First-principles data

reaction Ru(chd)(CO)3* + O* → Ru(chd)(CO)2* + CO2* on Ru(10-11), chd: 1,3-cyclohexadiene; harmonic transition-state theory on rev-vdW-DF2 (remark: this method missed its lab check on barriers; only an estimate, as no saddle converged); log10 of the forward rate constant in s⁻¹ at 200 °C, per site at unit coverages: -4.3; log10 of the forward rate constant in s⁻¹ at 300 °C, per site at unit coverages: -1.2; log10 of the forward rate constant in s⁻¹ at 400 °C, per site at unit coverages: 1.0; log10 of the backward rate constant in site⁻¹ s⁻¹ at 300 °C and unit coverages: 6.2
decomposition of chemisorbed or physisorbed CH$_3$C(CH)NCHCHN to surface-bound CH$_3$C(C)NCHCHN and H on Al/Ni-terminated NiAl(110); harmonic transition-state theory on RPBE//rev-vdW-DF2; 200 °C forward rate constant, log10(k/s⁻¹): 2.8; 300 °C forward rate constant, log10(k/s⁻¹): 4.5; 400 °C forward rate constant, log10(k/s⁻¹): 5.8; log10 of the backward rate constant in site⁻¹ s⁻¹ at 300 °C and unit coverages: 8.5
decomposition of NH$_2$* into NH* and H* over Ni/Si-terminated NiSi(010) (lattice constants ordered b < a < c); harmonic transition-state theory on rev-vdW-DF2 (remark: this method missed its lab check on barriers); 200 °C forward rate constant, log10(k/s⁻¹): 3.9; 300 °C forward rate constant, log10(k/s⁻¹): 5.5; 400 °C forward rate constant, log10(k/s⁻¹): 6.7; log10 of the backward rate constant in site⁻¹ s⁻¹ at 300 °C and unit coverages: 2.0
bond scission of adsorbed SiOH that gives OH* and Si* on molybdenum (111); harmonic transition-state theory on optB88-vdW//rev-vdW-DF2 (remark: the same calculation in rev-vdW-DF2 missed its lab check on barriers); 200 °C forward rate constant, log10(k/s⁻¹): 10.8; 300 °C forward rate constant, log10(k/s⁻¹): 11.2; 400 °C forward rate constant, log10(k/s⁻¹): 11.5; log10 of the backward rate constant in site⁻¹ s⁻¹ at 300 °C and unit coverages: 6.7
reaction Ti(HN(CH3)2)(NH2)(Cp)* → Ti(NH2)(Cp)* + HN(CH3)2* on N/Ti-terminated TiN(100); harmonic transition-state theory on optB88-vdW//rev-vdW-DF2 (remark: the same calculation in rev-vdW-DF2 missed its lab check on barriers); 200 °C forward rate constant, log10(k/s⁻¹): 11.4; 300 °C forward rate constant, log10(k/s⁻¹): 11.8; 400 °C forward rate constant, log10(k/s⁻¹): 12.1; log10 of the backward rate constant in site⁻¹ s⁻¹ at 300 °C and unit coverages: 7.3
the reaction OBO* → BO* + O* on Ir(111); harmonic transition-state theory on rev-vdW-DF2 (remark: this method missed its lab check on barriers); 200 °C forward rate constant, log10(k/s⁻¹): -3.1; 300 °C forward rate constant, log10(k/s⁻¹): -0.3; 400 °C forward rate constant, log10(k/s⁻¹): 1.6; log10 of the backward rate constant in site⁻¹ s⁻¹ at 300 °C and unit coverages: 4.1
Al(CH$_3$)$_2$* dissociation into Al(CH$_3$)* and CH$_3$* on Ni(111); harmonic transition-state theory on RPBE//rev-vdW-DF2; 200 °C forward rate constant, log10(k/s⁻¹): 11.9; 300 °C forward rate constant, log10(k/s⁻¹): 12.0; 400 °C forward rate constant, log10(k/s⁻¹): 12.1; log10 of the backward rate constant in site⁻¹ s⁻¹ at 300 °C and unit coverages: 9.1
the reaction Mo(NH2)F4* → Mo(NH2)F3* + F* on Mo/N-terminated β-Mo2N(001); harmonic transition-state theory on rev-vdW-DF2 (remark: this method missed its lab check on barriers); 200 °C forward rate constant, log10(k/s⁻¹): 4.6; 300 °C forward rate constant, log10(k/s⁻¹): 6.1; 400 °C forward rate constant, log10(k/s⁻¹): 7.2; log10 of the backward rate constant in site⁻¹ s⁻¹ at 300 °C and unit coverages: 3.3
decomposition step of surface-bound cyclic C(CH$_2$CH$_3$)CH$_2$CH$_2$CH$_2$CH$_2$ to cyclic C(CH$_2$CH$_3$)CH$_2$CH$_2$CH$_2$CH plus adsorbed H on Co(0001); harmonic transition-state theory on RPBE//rev-vdW-DF2; 200 °C forward rate constant, log10(k/s⁻¹): 9.1; 300 °C forward rate constant, log10(k/s⁻¹): 9.8; 400 °C forward rate constant, log10(k/s⁻¹): 10.2; log10 of the backward rate constant in site⁻¹ s⁻¹ at 300 °C and unit coverages: 5.1
fragmentation of adsorbed Al(C$_2$H$_5$)I$_2$ into AlI$_2$ and C$_2$H$_5$ adspecies on Al-terminated Al$_3$Ti(110); harmonic transition-state theory on r2SCAN+rVV10//rev-vdW-DF2 (remark: the same calculation in rev-vdW-DF2 missed its lab check on barriers); 200 °C forward rate constant, log10(k/s⁻¹): 9.2; 300 °C forward rate constant, log10(k/s⁻¹): 9.8; 400 °C forward rate constant, log10(k/s⁻¹): 10.1; log10 of the backward rate constant in site⁻¹ s⁻¹ at 300 °C and unit coverages: 11.5; log10 γ at 300 °C, γ = reaction probability per gas-surface collision: 0.0
the reaction Sc(MeCp)3* → Sc(MeCp)2* + (MeCp)* on Al/Sc-terminated Al3Sc(111); harmonic transition-state theory on optB88-vdW//rev-vdW-DF2 (remark: the same calculation in rev-vdW-DF2 missed its lab check on barriers; only an estimate, as no saddle converged); 200 °C forward rate constant, log10(k/s⁻¹): 4.1; 300 °C forward rate constant, log10(k/s⁻¹): 5.6; 400 °C forward rate constant, log10(k/s⁻¹): 6.6; log10 of the backward rate constant in site⁻¹ s⁻¹ at 300 °C and unit coverages: -0.2; log10 γ at 300 °C, γ = reaction probability per gas-surface collision: 0.0
bond scission of adsorbed CH$_2$NH$_2$ that gives CH$_2$NH* and H* on rhodium (111); harmonic transition-state theory on RPBE//rev-vdW-DF2; 200 °C forward rate constant, log10(k/s⁻¹): -0.4; 300 °C forward rate constant, log10(k/s⁻¹): 1.9; 400 °C forward rate constant, log10(k/s⁻¹): 3.5; log10 of the backward rate constant in site⁻¹ s⁻¹ at 300 °C and unit coverages: 2.6
SiClF$_3$_ads → SiF$_3$_ads + Cl_ads on silicon-terminated NiSi$_2$(111); harmonic transition-state theory on optB88-vdW//rev-vdW-DF2 (remark: the same calculation in rev-vdW-DF2 missed its lab check on barriers); 200 °C forward rate constant, log10(k/s⁻¹): 4.9; 300 °C forward rate constant, log10(k/s⁻¹): 6.2; 400 °C forward rate constant, log10(k/s⁻¹): 7.0; log10 of the backward rate constant in site⁻¹ s⁻¹ at 300 °C and unit coverages: -0.9; log10 γ at 300 °C, γ = reaction probability per gas-surface collision: -6.8
Al(CH$_3$)I$_2$_ads → Al(CH$_3$)I_ads + I_ads on aluminum-terminated Al$_3$Ta(110); harmonic transition-state theory on r2SCAN+rVV10//rev-vdW-DF2 (remark: the same calculation in rev-vdW-DF2 missed its lab check on barriers); 200 °C forward rate constant, log10(k/s⁻¹): 8.7; 300 °C forward rate constant, log10(k/s⁻¹): 9.4; 400 °C forward rate constant, log10(k/s⁻¹): 9.9; log10 of the backward rate constant in site⁻¹ s⁻¹ at 300 °C and unit coverages: 11.4; log10 γ at 300 °C, γ = reaction probability per gas-surface collision: 0.0
decomposition of chemisorbed or physisorbed CH$_3$N(CH$_3$)CH$_2$CHN(C)CH$_3$ to surface-bound CH$_3$N(CH$_2$)CH$_2$CHN(C)CH$_3$ and H on Al/Co-terminated CoAl(110); harmonic transition-state theory on optB88-vdW//rev-vdW-DF2 (remark: the same calculation in rev-vdW-DF2 missed its lab check on barriers); 200 °C forward rate constant, log10(k/s⁻¹): 5.8; 300 °C forward rate constant, log10(k/s⁻¹): 7.0; 400 °C forward rate constant, log10(k/s⁻¹): 7.9; log10 of the backward rate constant in site⁻¹ s⁻¹ at 300 °C and unit coverages: 3.6
cyclo[CH(SiI$_2$)CHCHCHCH]* dissociation to (Cp)* and SiI$_2$* over the Si-terminated hexagonal MoSi$_2$(10$\bar{1}$1) surface; harmonic transition-state theory on RPBE//rev-vdW-DF2 (remark: the surface itself rearranges); 200 °C forward rate constant, log10(k/s⁻¹): 5.9; 300 °C forward rate constant, log10(k/s⁻¹): 7.3; 400 °C forward rate constant, log10(k/s⁻¹): 8.3; log10 of the backward rate constant in site⁻¹ s⁻¹ at 300 °C and unit coverages: 2.3